DFT results

| compound | system | theory | remark | result |
|---|---|---|---|---|
| interface-adjacent H interstitial in the HfO2/GaAs(110) heterostructure | 5.4 Å into the amorphous HfO2 from interface 1, the upper (110) face of GaAs against HfO2, bonded to 1 O at charge +1, bonded to 2 Hf at charge -1 | HISS | one site in one model; one charge is only metastable; the H stays a proton, with its electrons on the stack's own atoms; the same calculation in HSE06 missed its lab check | ε(+1/0) − E_VBM, GaAs 1.76 eV; ε(0/-1) − E_VBM, GaAs -1.25 eV |
| interstitial H near the interface of Al2O3 on As-terminated GaAs(001) | 8.8 Å into the GaAs from interface 1, the upper As-terminated (001) face of GaAs against Al2O3, bonded to 1 As + 1 Ga at charge +1, bonded to 1 Ga at charge -1 | HSE06 | one site in one model; a metastable level; this method missed its lab check | ε(+1/0) − E_VBM, GaAs 1.24 eV; depth of the (+1/0) level below the GaAs conduction band minimum 0.01 eV; (+1/0) charge transition level above the a-Al2O3 VBM 5.16 eV; separation between the amorphous Al2O3 conduction-band edge and the +1/0 trap level, E_C − E_t 0.28 eV; ε(0/-1) − E_VBM, GaAs 0.34 eV; depth of the (0/-1) level below the GaAs conduction band minimum 0.91 eV |
| interstitial H near the pseudomorphic Al0.25Ga0.75As/GaAs(001) interface | distance from interface 1 0.1 Å into GaAs, charge +1 structure bonded to 1 As + 1 Ga, charge -1 structure bonded to 1 Ga | HISS | one site in one model; a metastable level in HSE06; the same calculation in HSE06 missed its lab check | ε(+1/0) − E_VBM, GaAs 1.41 eV; ε(0/-1) − E_VBM, GaAs 0.63 eV |